Task: estimate the r²SCAN on HSE06 geometries result for a germanium-on-yttrium substitution complexed with a calcium-on-yttrium substitution in cubic Y2O3 in Ia-3 (charge +1, spin 1/2, on the Y site with 6 O at a mean 2.28 Å and the Y site with 6 O at a mean 2.28 Å, about C1 symmetry, nucleus: Y with 6 O at 2.20 to 2.46 Å, 2.23 Å from the atom with the most spin) (remark: the isotropic part lacks core polarization).
Answer: isotropic ⁸⁹Y hyperfine coupling a 8.61 MHz and axial ⁸⁹Y hyperfine coupling b (A∥ = a + 2b) 0.20 MHz